Computed values

At the DFT-r2SCAN level, an O atom (neighbours Ga at 1.84 Å (which has 4 O), Zn at 1.94 Å (4 O), In at 2.06 Å (5 O); 2.64 Å from the defect) at an O vacancy holding one H (charge +1; as H on metal; the missing O was bonded to 1 In and 3 Zn; nearest metals Zn at 1.9 Å, Zn at 1.9 Å, Zn at 2.3 Å, In at 2.4 Å and Ga at 3.6 Å) in a-InGaZnO4 model prepared by cooling at 270 K/ps (remark: such values missed their lab check; a learned potential made the glass) shows a C_Q(¹⁷O) of 6.49 MHz and a η (EFG) of 0.41.